Calculated properties

When the reaction [C2F3O2]* + Hf(NMe2)4 → NMe2* + [C2F3O2]Hf(NMe2)3 (Hf(NMe2)4 = tetrakis(dimethylamido)hafnium) at a full inhibitor layer of CF3COOH (bound by CF3COOH + OH* → C2O2F3* + H2O; 3.4 per nm²) on amorphous SiO2 with 4.1 OH/nm² (cell footprint 1.45 nm², gas pressure set to 10 Pa) is calculated with transition-state theory on r²SCAN+rVV10 (remark: not checked against measurements; a higher saddle may lie on the way; from a constrained structure, not a true saddle; one patch of a glass that a learned potential made; the by-product is still bonded; the separated products may be too high; the slab has a lower form; with estimated vibrations), the log10 of the net rate per site in s⁻¹, ignoring competing reactions (150 °C) is 1.4, the log10 of the net rate per site in s⁻¹, ignoring competing reactions (250 °C) is 0.1 and the log10 of the net rate per site in s⁻¹, ignoring competing reactions (350 °C) is -0.8.